First-principles data

Crystal & Symmetry & Case & Method & Remark & Result \\
\hline
4H-silicon carbide & - & B$_\text{Si}$-C$_\text{i}$ associate, 4H host, defect with charge -1 and Cs point-group symmetry & HSE06 at r2SCAN's lattice & - & shortest B–C bond length at the defect 1.484 Å \\
C & Fd-3m & interstitial B, charge +1, Cs but nearly C2v symmetry & RPBE at r2SCAN's lattice & the structure may be metastable in r2SCAN & shortest B–C bond length at the defect 1.328 Å \\
diamond cubic silicon & Fd-3m, no. 227 & B$_\text{Si}$-C$_\text{i}$ associate, charge state +1, C_3v symmetry & RPBE at r2SCAN's lattice & the structure may be metastable in r2SCAN & B–C bond length at the defect (64-site supercell, single k-point) 1.433 Å \\